DFT results

## the reaction CCHCHCHCHC* → CHCHCHC* + CHC* on Ru/Si-terminated CsCl-type RuSi(110)
RPBE//rev-vdW-DF2 results
activation energy (E_a) relative to the adsorbed reactant state: 1.40 eV

## Cl_Te defect in a free-standing GaTe monolayer
rev-vdW-DF2 results
remark: not checked against measurements
defect formation energy in the neutral charge state, with chemical potentials set by Cl₂ gas and solid Te: 0.09 eV

## first intermediate in the aqueous cleavage of the Si-O bond of Si(OSi(OH)3)(OH)2-OSi(OH)3 (a cluster model of SiO2) by HF with H3O⁺, 3 further explicit waters, etchant at 1 mol/L, its parts already together, associative path; at this point: adduct
B3LYP-D4/C-PCM results
Si–O distance to the leaving group: 1.643 Å
d(Si–F) of the new bond: 1.705 Å
angle between the newly bound group and the leaving group at the reaction center: 93 °

## La,Y-codoped t-Hf₀.₅Zr₀.₅O₂ (P42/nmc) with 3.12% La and 3.12% Y on the cation sublattice and 1.56% of O sites vacant for charge compensation, no applied stress, one SQS realization with cell contents Hf₁₅Zr₁₅LaYO₆₃
LDA results
remark: not checked against measurements
shortest edge length of the pseudo-cubic unit cell: 5.044 Å
intermediate axis length of the pseudocubic unit cell: 5.049 Å
largest pseudocubic lattice parameter: 5.115 Å

## Ga₂O₃ with an amorphous structure, O atom (of a hydroxyl; neighbours Ga at 1.87 Å (which has 4 O), Ga at 1.89 Å (4 O); H at 0.975 Å; 0.98 Å from the defect) at an O vacancy holding two H (charge +2; as one H on metal and a hydroxyl; the missing O was bonded to 3 Ga; nearest metals Ga at 1.8 Å, Ga at 1.9 Å, Ga at 2.4 Å, Ga at 3.1 Å and Ga at 3.5 Å)
HSE06 on r²SCAN geometries results
remark: such values missed their lab check; a learned potential made the glass; the sign means little, as η is near 1
¹⁷O NMR quadrupolar coupling parameter C_Q: 5.69 MHz
quadrupolar asymmetry: 0.91

## cuprite Cu₂O, Zn replacing Cu
r²SCAN with HSE06 band edges results
remark: this method missed its lab check on levels
E_ZPL (hole capture, initial charge 0): 1.30 eV
Franck–Condon shift for hole capture at charge 0: 0.09 eV
mean phonon energy of the q → q + 1 hole-capture transition with q = 0: 39 meV
ΔE_b (classical, nonradiative hole capture, q = 0): 3.93 eV
luminescence band width at 300 K for capture of a hole by the defect with charge 0: 0.18 eV

## I adlayer on the Al-terminated Al₃Ta(110) surface, surface cell area 1.4 nm²
rev-vdW-DF2 results
remark: not checked against measurements
E_form per adsorbate (mean, 6.5 nm⁻², I2(g) reference): -1.43 eV

## amorphous mixed oxide of indium, gallium and zinc in the atomic proportions 5:1:3, In atom (bonded to 4 O and 1 H; to 5 O without the defect; 1.96 Å from the defect) at an O vacancy holding two H (charge +2; as one H on metal and a hydroxyl; the missing O was bonded to 3 In and 1 Zn; nearest metals In at 2.1 Å, In at 2.1 Å, In at 2.6 Å, Zn at 2.7 Å and In at 3.6 Å)
LAK on r²SCAN geometries results
remark: such values missed their lab check, which had only other elements; a learned potential made the glass; includes a lasting rearrangement of the glass
nuclear quadrupole interaction constant C_Q(¹¹⁵In): -408 MHz

## AlN(10-10), with one F on each top Al and one H on each top N, surface N atom (bonded to H and 3 Al; 1.6 Å below the surface's top heavy atom; one of 6 alike)
r²SCAN+rVV10 results
d(N–H): 1.03 Å
N-Al bond length (min): 1.88 Å
longest N–Al bond: 1.89 Å

## 2H-MoS₂ in P6₃/mmc, Co replacing Mo
r²SCAN+rVV10 results
Q_Bader(Co), q = 0: 0.75 e
Q_Bader(Co), q = -2: 0.90 e

## InGaZnO₄ (amorphous, quench rate = 270 K/ps), O atom (neighbours Ga at 1.87 Å (which has 3 O), In at 2.09 Å (5 O), In at 2.13 Å (6 O); 2.33 Å from the defect) at an O vacancy (charge +1; the missing O was bonded to 2 In and 1 Ga; nearest metals Ga at 1.3 Å, In at 2.3 Å, In at 3.0 Å, Zn at 3.1 Å and Zn at 3.6 Å)
r2SCAN results
remark: not checked against measurements; a learned potential made the glass; it may ionize in a larger cell; this form is never the stable one in HSE06
¹⁷O a_iso: -60.9 MHz
smallest-magnitude principal component of the oxygen-17 hyperfine interaction: -53.1 MHz
¹⁷O HFC tensor principal value of intermediate magnitude: -53.7 MHz
largest-magnitude ¹⁷O A-tensor principal component: -75.7 MHz

## *SiH₂N(C(CH₃)(NCH₃))(CH₃) → *SiHN(C(CH₃)(NCH₃))(CH₃) + *H on NiSi(111) (Ni/Si-term.)
harmonic transition-state theory on RPBE//rev-vdW-DF2 results
remark: the barrier may be too low, as DFT didn't follow the whole path
log10 k_fwd (s⁻¹) at 200 °C: 9.3
log10 k_fwd (s⁻¹) at 300 °C: 10.2
log10 k_fwd (s⁻¹) at 400 °C: 10.8

## the asymmetric 43° grain boundary (-6 4 2 11)/(3 -2 -1 -1) in hcp Ru
PBEsol results
remark: not checked against measurements
grain boundary energy (γ_gb): 2.32 J/m^2

## Ruddlesden-Popper Sr₄Ti₃O₁₀ supercell (2 f.u.) in which Ca replaces 4 of the Sr atoms, lowest arrangement found, stress-free, space group Aea2, the ideal Ruddlesden-Popper cell's axes a ≤ b, single domain at 0 K and fixed strain
r²SCAN+rVV10 with PBEsol's Born charges and ε∞ results
remark: this method missed its lab check; the Ruddlesden-Popper cell can't hold tilts that may lower it; the cell is polar, so this may be a frozen ferroelectric's response
smallest principal static dielectric constant ε_s,min: 38.1
intermediate principal static dielectric constant: 112
static relative permittivity ε_r (maximum principal value): 179

## gaseous Hf(NH3), name: amminehafnium
ωB97X-D3(BJ) results
Hirshfeld atomic charge of Hf: -0.20 e
Hirshfeld charge of the ammine ligand: 0.20 e
unpaired spin population on hafnium from Hirshfeld analysis: 1.93
integrated Hirshfeld spin density on the NH₃ ligand: 0.07

## interstitial C inside the layer in free-standing monolayer 1T-SnS2
dielectric-dependent range-separated hybrid r²SCAN results
remark: depends on the cell's size; the same atoms are lower as another defect; such values missed their lab check
(+/0) level relative to the valence band maximum: 2.15 eV
(+/0) level's depth below the conduction band minimum: 1.43 eV
ε(+1/0) vs. vacuum: -5.88 eV
(0/-) level relative to the valence band maximum: 2.99 eV
(0/-) level's depth below the conduction band minimum: 0.59 eV
ε(0/-1) vs. vacuum: -5.04 eV

## polar orthorhombic (Pca21) HfO2 with Ca on 9.38% of the cation sites and compensating vacancies on 4.69% of the O sites, stress-free, one quasi-random Hf29Ca3O61 cell, single domain, axis 1 the long one and 3 along the polarization as counted from fluorite
r²SCAN+rVV10 results
remark: the polar phase is strongly distorted; a more distorted form of the stress-free polar phase is lower
electronic (clamped-ion) part of the piezoelectric coefficient e33: 0.37 C/m²
internal-strain contribution to the piezoelectric constant e33: -0.53 C/m²
clamped-ion component C33 of the elastic tensor: 441 GPa

## polar Pca2_1 Hf₀.₅Zr₀.₅O₂(001) slab between the (110) faces of two tungsten electrodes shorted together, 8 cation planes thick, ordered alloy, bcc W strained to fit the film, abrupt single-domain model, polarization counted from cubic fluorite, with 1/2 O removed and 1/2 F added for each outermost cation at its top interface, polarized away from the top interface
TASK on r²SCAN+rVV10 geometries results
remark: not checked against measurements
electron barrier shift ΔΦ_e at the upper interface (nonstoichiometric minus stoichiometric): -0.26 eV

## wurtzite AlN with In on 8.33% of the cation sites, (0001) film at +2% biaxial strain, one quasi-random Al44In4N48 cell
r²SCAN+rVV10 results
mean net Bader charge of Al: 2.50 e
mean net Bader charge of In: 1.56 e
mean net Bader charge of N: -2.42 e

## AlF₂I* → AlFI* + F* on Al/Co-terminated CoAl(110)
harmonic transition-state theory on rev-vdW-DF2 results
remark: this method missed its lab check on barriers; a bond is so stretched that an adsorbate may be little more than its pieces
lg(k_rev/s⁻¹) at 300 °C, site-normalised, unit coverages: 3.5

## Si substituting for Al at the coincidence interface of NiAl(110) with Si-terminated 3C-SiC(111), substituting on the most open Al site, one solute atom per 1.16 nm², matched at 10:14 surface cells, rotated by 10.9°, SiC strained by 1.4% and -0.6%
r2SCAN results
remark: not checked against measurements; an idealized interface, with no sites tried inside the SiC
ΔE_seg from a substitutional site in bulk NiAl (negative = attractive): -0.49 eV

## Ga(iPr)3 adsorbed on hydroxylated α-Al2O3(0001), with 15.3 bridging OH per nm², coverage 0.73 per nm², intact
HSE06-D3//r²SCAN+rVV10 results
remark: not checked against measurements
E_ads (negative for stable adsorption): -1.19 eV

## amorphous solid Cu₂₀Si₈₀, liquid-quenched
r²SCAN on PBEsol geometries results
remark: not fully relaxed; a learned potential made the glass
total DOS per atom at the Fermi energy: 0.17 states/(eV atom)

## pair of neutral Fe and Zr atoms in vacuum, lowest-lying state found, central collision (b = 0), energy in the centre-of-mass frame
scalar-relativistic MP2 results
remark: not checked against measurements; less sure, as one determinant describes the pair poorly; far from CCSD(T), as second order isn't enough
apsis of the collision at 1 eV: 1.379 Å
apsis of the collision at 3 eV: 1.355 Å
apsis of the collision at 10 eV: 1.288 Å
apsis of the collision at 30 eV: 1.172 Å